Simulation summary

[G₀W₀@r²SCAN (with r²SCAN's spin-orbit coupling added)] BaPbF6 (barium lead fluoride) [C2/m, #12]: calculated direct QP gap (G₀W₀+SOC) = 6.03 eV, calculated offset of the smallest direct gap above the band gap in G0W0 with SOC = 0.00 eV
[r²SCAN+rVV10] Pt5CdAs (platinum cadmium arsenide) [P4/mmm, #123]: formation enthalpy = -0.29 eV per atom
[r²SCAN] RaSrHf2O6 (radium strontium hafnium oxide) [Cmmm, #65] (remark: without LO-TO splitting): highest Γ-point phonon frequency = 820 1/cm
[r²SCAN] V2PN [P63/mmc, #194]: formation enthalpy = -0.99 eV per atom
[HSE06] CuHgAlCl6 (copper mercury aluminum chloride) [C2, #5]: calculated E_g^dir = 2.94 eV
[r²SCAN+D4] BiOBr2 [C2/m, #12]: static dielectric constant ε_0 = 36.6
[r²SCAN] B19 MoIr: formation enthalpy = -0.34 eV per atom
[r²SCAN+D4] AsOI [P21, #4]: formation enthalpy = -0.78 eV per atom